Computed values

At the B3LYP-D4/C-PCM level, the second transition state in the aqueous cleavage of the Ti-O bond of Ti(OSiH3)2(OH)-OSiH3 (a cluster model of a silicate of Ti) by F⁻ (3 further explicit waters, etchant at 1 mol/L, a path on which the metal first binds the new group; at this point: H transfer) shows a Ti–O(leaving group) distance of 2.089 angstrom and a magnitude of the imaginary wavenumber of 400 cm-1.

According to ωB97X-D3(BJ), gaseous Ti(OtBu)4⁻ (doublet, anion of: tetrakis(tert-butoxo)titanium) has a centre-to-ligand Ti–O distance of 1.918 angstrom, a minimum bond angle θ(O–Ti–O) of 108 deg and a maximum O–Ti–O valence angle of 110 deg.

According to B3LYP-D4/C-PCM, the first transition state in the aqueous cleavage of the Ti-O bond of Ti(OSiH3)2(OH)-OSiH3 (a cluster model of a silicate of Ti) by H2O2 (keeping its O-O bond) (3 further explicit waters, etchant at 1 mol/L, a path on which the metal first binds the new group; at this point: Ti-O forms) has a Ti–O(leaving group) distance of 1.847 angstrom, a magnitude of the imaginary wavenumber of 156 cm-1, a forming Ti–O bond distance of 2.555 angstrom and an attack angle relative to the bond to the leaving group of 75 deg.

At the B3LYP-D4/C-PCM level, the third intermediate (INT3) in the aqueous cleavage of the Ti-O bond of Ti(OH)F$_{2}$-OTi(OH)$_{3}$, a cluster model of TiO$_{2}$, by the HF$_{2}$⁻ anion (3 further explicit waters, etchant at 1 mol/L, a path on which the metal first binds the new group; at this point: with the bond whole and a new group other than water on the metal) shows a Ti–O(leaving group) distance of 2.027 angstrom.

At the B3LYP-D4/C-PCM level, the third transition state in the aqueous cleavage of the Ti-O bond of Ti(OSiH3)2(OH)-OSiH3 (a cluster model of a silicate of Ti) by F⁻ (3 further explicit waters, etchant at 1 mol/L, a path on which the metal first binds the new group; at this point: Ti-O breaks) (remark: the vibrations don't confirm a saddle) shows a Ti–O(leaving group) distance of 3.260 angstrom and a magnitude of the imaginary wavenumber of 18 cm-1.